We ran RPBE at r2SCAN's lattice on a complex of a Fe-on-Ga substitution and a S-on-N substitution in wurtzite GaN (P6_3mc) (q = +1, C3v) and found that its mean S–Ga distance (defect S to 3 Ga neighbours) is 2.255 angstrom.